chalcopyrite CuBS2, +2.4% (001) biaxial strain, out-of-plane dimension fixed
functional: DFT-PBEsol
hole conductivity effective mass (directional harmonic mean): 0.636 m0
strain energy Es: 13.08 meV/atom
average of the two in-plane principal stresses (tension taken as positive): 6.156 GPa

rhombohedral ordered Zn0.5Cd0.5SnO3 in R3, No. 146
functional: DFT-r2SCAN
hole conductivity effective mass (directional harmonic mean): 2.748 m0

trigonal ordered Mg0.5Zn0.5Te in P3m1, No. 156, biaxially strained by +1.2% in the (0001) plane
functional: GLLB-SC
hole conductivity effective mass (directional harmonic mean): 0.381 m0

trigonal Sc5AlN6 in P31m, No. 157, cell parameters taken from In5AlN6
functional: DFT-PBEsol
remark: doubtful
hole conductivity effective mass (directional harmonic mean): 2.734 m0

orthorhombic MgZn2Se3 in Imm2, No. 44, +4.5% [001] uniaxial strain, lateral dimensions fixed
functional: DFT-PBEsol
hole conductivity effective mass (directional harmonic mean): 0.289 m0
strain energy Es: 10.88 meV/atom
longitudinal stress in uniaxial tension (+) or compression (−): 3.371 GPa

Ba2BiTaO6 in Amm2
functional: DFT-PBEsol
remark: doubtful
hole conductivity effective mass (directional harmonic mean): 0.385 m0

ferroelectric LiNbO3, -1% [11-20] uniaxial strain
functional: DFT-PBEsol
hole conductivity effective mass (directional harmonic mean): 1.828 m0
strain energy Es: 0.597 meV/atom
longitudinal stress in uniaxial tension (+) or compression (−): -1.686 GPa

AlHf2NbO8 in Cmm2
functional: DFT-PBEsol
hole conductivity effective mass (directional harmonic mean): 1.932 m0

orthorhombic Cu3NbSe2S2 in Cmm2, No. 35
functional: DFT-PBEsol
hole conductivity effective mass (directional harmonic mean): 0.646 m0

tetragonal ordered Ba0.5Sr0.5TiO3 in P4/mmm, No. 123, -1.6% [110] uniaxial strain
functional: DFT-PBEsol
remark: doubtful
hole conductivity effective mass (directional harmonic mean): 1.266 m0

TiO2 in Fd-3m, +1.2% biaxial strain in the (001) plane
functional: PBE+U
remark: doubtful
hole conductivity effective mass (directional harmonic mean): 1.429 m0
measured: unstrained TiO2 (anatase, I41/amd): hole mass 0.8 m_e

monoclinic ordered Ge0.5Si2.5N4 in Pm, No. 6, -4.5% (001) biaxial strain, out-of-plane dimension fixed
functional: DFT-PBE
remark: doubtful
hole conductivity effective mass (directional harmonic mean): 1.500 m0
strain energy Es: 80.11 meV/atom

Ga3AlSb4 in Pmm2, +0.75% uniaxial strain along [010]
functional: mBJ
hole conductivity effective mass (directional harmonic mean): 0.160 m0

rhombohedral ordered Cd0.5Zn0.5SiO3 in R3, No. 146, +3% [1-100] uniaxial strain, lateral dimensions fixed
functional: DFT-PBE
remark: doubtful
hole conductivity effective mass (directional harmonic mean): 2.198 m0

tetragonal Cs4TiSnCl12 in P4/mmm, No. 123
functional: DFT-PBEsol
remark: doubtful
hole conductivity effective mass (directional harmonic mean): 2.345 m0

HfMoO5 in I4mm
functional: LAK
remark: doubtful
hole conductivity effective mass (directional harmonic mean): 1.562 m0

tetragonal Rb2FBr in P4/mbm, No. 127, +1% [100] uniaxial strain, lateral dimensions fixed
functional: DFT-PBE
remark: doubtful
hole conductivity effective mass (directional harmonic mean): 1.130 m0

trigonal InGa2Al3P6 in P31m, No. 157
functional: DFT-PBE
hole conductivity effective mass (directional harmonic mean): 0.295 m0
shear modulus (VRH average): 45.16 GPa
Young's modulus (Voigt–Reuss–Hill average): 113.2 GPa
single-crystal elastic constant C11: 143.0 GPa
single-crystal elastic constant C12: 50.99 GPa

cotunnite HfO2, pressurized to 1.5 GPa
functional: DFT-PBE
hole conductivity effective mass (directional harmonic mean): 1.049 m0

YSc2In2N5 in Imm2, +2% biaxial strain in the (001) plane, other dimensions held
functional: optB88-vdW
hole conductivity effective mass (directional harmonic mean): 0.293 m0

monoclinic ordered InGa0.5Al0.5O3 in Cm, No. 8, biaxially strained by -1.2% in the (100) plane
functional: DFT-r2SCAN
remark: doubtful
hole conductivity effective mass (directional harmonic mean): 4.437 m0

monoclinic ordered In0.125Ga0.375Al0.5N in Cm, No. 8
functional: DFT-r2SCAN
hole conductivity effective mass (directional harmonic mean): 0.848 m0

BiInSeTe2, freestanding sheet
functional: DFT-PBE
hole conductivity effective mass (directional harmonic mean): 0.252 m0

monoclinic SnWO5 in Cm, No. 8, biaxially strained by +0.75% in the (001) plane
functional: DFT-PBEsol
remark: doubtful
hole conductivity effective mass (directional harmonic mean): 5.619 m0

monoclinic H2YGaO4 in Pm, No. 6, biaxially strained by -3% in the (001) plane
functional: GLLB-SC
hole conductivity effective mass (directional harmonic mean): 1.973 m0

rhombohedral ordered In0.4Ga0.4Al0.2P in R3m, No. 160
functional: r²SCAN+rVV10
hole conductivity effective mass (directional harmonic mean): 0.280 m0

monoclinic SiGeP2O in P21, No. 4, biaxially strained by +1.5% in the (010) plane
functional: LAK
hole conductivity effective mass (directional harmonic mean): 0.913 m0

trigonal GaAl2B3N6 in P3m1, No. 156, shear strain of +4.5% between the [11-20] and [1-100] directions
functional: AM05
hole conductivity effective mass (directional harmonic mean): 0.718 m0

CdZn2SeTe2 in Cm, +1.2% biaxial strain in the (010) plane
functional: DFT-r2SCAN
hole conductivity effective mass (directional harmonic mean): 0.238 m0
strain energy Es: 2.396 meV/atom
average of the two in-plane principal stresses (tension taken as positive): 1.114 GPa

rhombohedral PbGe4Se3Te2 in R3m, No. 160, biaxially strained by -1.2% in the (0001) plane
functional: optB88-vdW
hole conductivity effective mass (directional harmonic mean): 0.320 m0
strain energy Es: 1.913 meV/atom
average of the two in-plane principal stresses (tension taken as positive): -0.910 GPa

rhombohedral ordered Mg0.5Hg0.5Se in R3m, No. 160, pressurized to 4.5 GPa
functional: DFT-PBE
hole conductivity effective mass (directional harmonic mean): 0.159 m0

8H-SiC, -1.5% [0001] uniaxial strain
functional: DFT (LDA)
hole conductivity effective mass (directional harmonic mean): 0.530 m0
strain energy Es: 4.019 meV/atom
longitudinal stress in uniaxial tension (+) or compression (−): -8.509 GPa
measured: unstrained SiC (6H, P63mc): hole mass 1 m_e (single overall value)